Computed values

Within r2SCAN, an In atom (bonded to 6 O; 3.34 Å from the defect) at an O vacancy (charge 0; the missing O was bonded to 2 Ga and 1 Zn; nearest metals Zn at 1.5 Å, Ga at 1.5 Å, Ga at 2.6 Å, In at 3.3 Å and In at 3.8 Å) in low-density amorphous InGaZnO4 (5.24 g/cm³) (remark: such values missed their lab check, which had only other elements; a learned potential made the glass; includes a lasting rearrangement of the glass) is found to have a quadrupole coupling C_Q of ¹¹⁵In of -319 MHz and a field-gradient asymmetry η of 0.57.
the reaction CH* → C* + H* on Mo(110) was studied in optB88-vdW//rev-vdW-DF2 (remark: not checked against measurements), where its reaction energy (each species adsorbed separately) equals 0.04 eV.
Ga-site Sn neighboring a Ga vacancy in wurtzite gallium nitride (charge -2, atom: N with 2 Ga at 1.87 Å and 1 Sn at 1.96 Å, 2.0 Å from the defect) was studied in r2SCAN, where its Bader charge of N (ground state) equals -1.54 e and its change in the Bader charge of N (from the perfect crystal) equals 0.07 e.
O_i defect in amorphous In-Ga-Zn oxide, cation ratio In:Ga:Zn = 1:3:6 (at a site where it rests at charge 0 as a peroxide ion, with O bonded to Zn at 1.97 Å, In at 2.19 Å, and O bonded to Ga at 1.86 Å, Zn at 2.13 Å, Zn at 2.23 Å, Fermi level at the conduction band minimum, against ½O2) was studied in HSE06 (remark: a learned potential made the glass; not checked against measurements, and a related check on crystals missed; a single hole may be bound too weakly; one site in one model; a lower form of another sort isn't counted), where its formation energy (charge -1) equals -0.35 eV.
the formation of MoOI2 and CO2 from MoO2I2 and CO by gas-phase O-atom transfer was studied in ωB97X-D3(BJ), where its reaction entropy at 298 K and 1 bar equals 14.1 J/(mol K) and its zero-point contribution to the reaction enthalpy equals 6.8 kJ/mol.
The initial uptake of MoOF4 with no inhibitor on bare Mo(110) vs. methylated a-SiO2 as a SiOCH model (2.8 nm⁻² Si-CH3, 1.4 nm⁻² OH) (precursor partial pressure 10 Pa) was studied in transition-state theory on rev-vdW-DF2//r2SCAN+rVV10 (no better than guessing on published processes) (remark: this method missed its lab check on sticking probabilities; first steps on ideal surfaces, not a film's selectivity; one patch of a glass that a learned potential made; the slab may have a lower form; this approach missed its lab check on selectivity; uptake on Mo(110) may be too high), where its log10 of the uptake rate on Mo(110) over that on SiOCH (250 °C) equals 5.4, its log10 of the uptake rate on Mo(110) over that on SiOCH (400 °C) equals 5.2 and its log10 of the uptake rate on Mo(110) over that on SiOCH (550 °C) equals 5.0.
Within PBEsol, the band of the rock of NH3 bonded to Al (6 modes per cell) on AlN(0001) with three NH2 and one NH3 per four surface Al atoms (one adsorbate on each) (1.0 nm² supercell) (remark: the slab has an unscreened polarization field) is found to have a harmonic wavenumber (intensity-weighted mean) of 902 cm-1.
the gas-phase reaction ZrCp2(NMe2)2 → ZrCp2(NMe2) + NMe2 was studied in PBE0-D3(BJ), where its Zr-N distance to the leaving ligand in the reactant equals 2.088 Å, its total Wiberg-Mayer bond order to the leaving ligand equals 0.92, its relaxed force constant of the bond that breaks equals 236 N/m, its Bader charge on the leaving ligand in the reactant equals -0.58 e and its electronic dissociation energy to unrelaxed fragments equals 331 kJ/mol.
CHNC adsorbed on Ir(111) was studied in rev-vdW-DF2, where its net Bader charge on the adsorbate equals -0.36 e, its work function change on adsorption (one adsorbate per 1.03 nm²) equals -0.04 eV and its highest harmonic wavenumber of the adsorbate equals 3033 cm-1.
Nb-site In in trigonal lithium niobate (using elemental reference phases for the atomic chemical potentials) was studied in HSE06 (remark: a hybrid suits this metal reservoir poorly; not checked against measurements), where its formation energy with Fermi level at valence band top (charge -2) equals 11.42 eV.
Within HSE06 on r2SCAN geometries, an O atom (bonded to 3 In and 1 Zn; to 2 In and 1 Zn without the defect; 2.77 Å from the defect) at an O vacancy holding one H (charge +1; as H on metal; the missing O was bonded to 2 In and 2 Ga; nearest metals Ga at 2.1 Å, In at 2.2 Å, In at 2.2 Å, Ga at 2.4 Å and In at 3.5 Å) in amorphous InGaZnO_x (In/Ga/Zn molar ratio 3/2/1) (remark: such values missed their lab check; a learned potential made the glass) is found to have a quadrupole coupling C_Q of ¹⁷O of 3.37 MHz.
Within rev-vdW-DF2, substitutional B on the Rh site 0.8 Å below the Si-terminated (011) surface of MnP-type RhSi (lattice parameters b < a < c, B moves off the lattice site on relaxation) is found to have a height of B above the clean surface's top atoms of -1.89 Å, a displacement of B from the lattice site of 1.43 Å, a distance from B to the nearest Si of 2.05 Å, a distance from B to the nearest Rh of 2.15 Å, a Bader charge of B of -0.45 e and a largest displacement of a host atom of 0.23 Å.
Co(CH3C(O)CHC(CH2)O)* on Co/Si-terminated CoSi(100) was studied in r2SCAN+rVV10//rev-vdW-DF2 (remark: the same calculation in rev-vdW-DF2 missed its lab check; the energy of spin polarization is rev-vdW-DF2's; the slab's lower magnetic state isn't used), where its formation energy (against Co(s), CH4(g), H2O(g) and H2(g)) equals 5.31 eV.
SiH2SiH2(ads) → 2 SiH2(ads) on Mo3Si(110) with Si termination was studied in RPBE//rev-vdW-DF2 (remark: not checked against measurements), where its reaction energy (each species adsorbed separately) equals -0.12 eV.
A C atom (in C7H9Ru; bonded to 3 C and Ru) of the adsorbed product of the step N-H* + Ru(EtCp)2 → N-Ru(EtCp)* + EtCpH on β-Si3N4(0001) termination carrying 6.0 NH2 + 6.0 NH per nm² (coverage 0.67 × 10¹⁴ cm⁻²) was studied in r2SCAN ΔSCF on r2SCAN+rVV10 geometries (remark: not checked against measurements; the product may have lower forms), where its core-level C 1s binding-energy shift (relative to C bonded to 3 C and Ru in gaseous Ru(EtCp)2) equals -0.96 eV, its initial-state part of the C 1s shift (relative to C bonded to 3 C and Ru in gaseous Ru(EtCp)2) equals -0.19 eV and its final-state (screening) part of the C 1s shift (relative to C bonded to 3 C and Ru in gaseous Ru(EtCp)2) equals -0.77 eV.
Within r2SCAN, Al-site Y in Al7 B1 N8 (Cm) (ordered alloy, Wyckoff position 4b, coordinated by 4 N at an average distance of 1.90 Å) is found to have a local moment on the Y atom (charge -1, in its PAW sphere) of 0.17 μB.
An O atom (bonded to 1 In and 3 Zn; 3.56 Å from the defect) at an O vacancy (charge +2; the missing O was bonded to 1 In and 2 Zn; nearest metals In at 2.4 Å, Zn at 2.4 Å, Zn at 2.7 Å, In at 3.6 Å and In at 3.7 Å) in amorphous In-Zn oxide (In:Zn = 5:1) was studied in HSE06 on r2SCAN geometries (remark: such values missed their lab check; a learned potential made the glass), where its quadrupole coupling C_Q of ¹⁷O equals -2.75 MHz.
the metal/barrier/metal stack of fcc Ir(111), 4 atomic planes of NaCl-structure ZrN(001), and fcc Ir(111) (layers given from bottom to top, coincidence supercell of 5:3:5 surface cells, strain ≤ 1.8%, close-packed directions rotated by 14° then 14° from one crystal to the next, both leads in the same orientation) was studied in r2SCAN (remark: this method missed its lab check; an idealized interface), where its work of adhesion (between the ZrN and the upper Ir) equals 3.11 J/m².
Ta(CH3O)2 adsorbed on Si-terminated TaSi2(10-12) was studied in optB88-vdW//rev-vdW-DF2 (remark: the same calculation in rev-vdW-DF2 missed its lab check), where its formation energy (against Ta(s), CH4(g), H2O(g) and H2(g)) equals -0.56 eV.
Ga on Sn's site in rutile SnO2 (P42/mnm) (charge -1, no free-carrier scattering, 1e20 defects/cm³, 300 K, relaxation-time approximation) was studied in HSE06 (partly with r2SCAN force constants) + T-matrix and Boltzmann transport (remark: the same calculation in r2SCAN missed its lab check on dopants that give free carriers; the defect's scattering is probably a little low), where its phonon frequency (below which 50% of the heat is carried) equals 3.0 THz and its phonon mean free path (below which 50% of the heat is carried) equals 80 nm.
The reaction OH* + nPrCOOH → C4H7O2* + H2O (nPrCOOH = butanoic acid) on amorphous HfO2 with 6.7 OH per nm² (1.19 nm² cell) was studied in HSE06-D3(BJ)//r2SCAN+rVV10 (remark: not checked against measurements; one patch of a glass that a learned potential made; other bonds change too), where its reaction energy (from the separated reactants to the adsorbed products) equals -1.62 eV, its reaction energy (from the separated reactants to the separated products) equals -0.45 eV and its desorption energy of the gaseous product equals 1.17 eV.
Within CCSD(T)//PBE0-D3(BJ), the gas-phase reaction SbEt3 + HF → SbEt2F + C2H6 (remark: not checked against measurements; the barrier from the reactants' complex may be much higher) is found to have an activation enthalpy at 298 K (one step, from separated reactants) of 141.4 kJ/mol.
Within B2GP-PLYP-D3(BJ)//ωB97X-D3(BJ), the ionizing collision of an electron with a free HCOF molecule producing FCO + H⁺ + 2e (remark: not checked against measurements) is found to have a thermochemical threshold energy at 0 K of 17.79 eV.
Within PBEsol ΔSCF on HSE06 geometries, an O atom (bonded to 2 Al at 1.72 Å with an angle of 119°; 4.8 Å into the amorphous Al2O3 from the interface at the Ga face (0001) of GaN) in a stack of (0001) GaN capped with Al2O3 (remark: atoms' shifts narrowly missed their lab check; one small model of the interface; the glass has partly ordered) is found to have a core-level O 1s binding-energy shift (relative to the mean line inside the amorphous Al2O3) of -0.84 eV, an initial-state part of the O 1s shift (relative to the mean line inside the amorphous Al2O3) of -0.58 eV and a final-state (screening) part of the O 1s shift (relative to the mean line inside the amorphous Al2O3) of -0.26 eV.